First-principles data

Formula  Symmetry  System  Functional  Result
ordered Sn0.5Si0.5O2  P-42_1m  Nb replacing Sn, site fraction 1/4  PBEsol  cell length a 4.457 Å; c lattice constant 5.959 Å; average distance from the dopant site to its 6 nearest neighbors 2.028 Å; ΔV/V (per-atom volumes) -0.417 %
CuSnF6  P-1  neutral vacant Cu site, 32-atom supercell  PBEsol  average outward displacement of the defect's nearest neighbors 0.103 Å; maximum host-atom displacement 0.276 Å